When CeMg2Si2-type BaPd₂As₂ (element: Ba) is calculated with PBEsol, harmonic, the lowest Γ-point optical phonon frequency (PBEsol, negative if imaginary) is 83 1/cm, the highest zone-centre vibrational frequency in PBEsol neglecting LO–TO splitting is 217 1/cm, the lowest phonon frequency at cell-doubling q-points (PBEsol, negative if imaginary) is 42 1/cm, the largest imaginary phonon frequency from PBEsol (shown as negative, 0 if none) is 0 1/cm, the PBEsol highest phonon frequency ω_max is 229 1/cm and the average phonon frequency (PBEsol) is 120 1/cm.

When hexagonal Co₂Ge is calculated with r²SCAN+rVV10, the volume per atom is 11.4 Å3/atom.

We ran r2SCAN on gamma-Y₂Si₂O₇ [P2₁/c, No. 14] and found that its bulk modulus K is 143 GPa. Experiment gives it a bulk modulus of 112 GPa (γ, ceramic).

When LiMn3Br8 [R-3m] is calculated with r²SCAN+rVV10, the density is 4.38 g/cc, the decomposition energy ΔE_d (compound minus competing phases) is 5 meV atom⁻¹, the cohesive energy is 3.19 eV/atom and the DOS at the Fermi level is 0.74 per eV per atom.